Formula; Case; Theory; Mean length of the stretching bonds [Å]
(101)-oriented alpha-cristobalite SiO2 with 4.9 Q3 Si-OH surface sites per nm²; band of the O-H stretch of OH bonded to Hf and Si (one mode per cell) at the reacting site before the step O-Hf(NEtMe)(OH)2* + H2O → O-Hf(OH)3* + HNEtMe (earlier: Hf(NEtMe)4 binds at O-H and loses NEtMe as HNEtMe, then H2O replaces the grafted group's NEtMe with OH, releasing HNEtMe (twice)), computational cell 1.6 nm² in area; rev-vdW-DF2; 0.978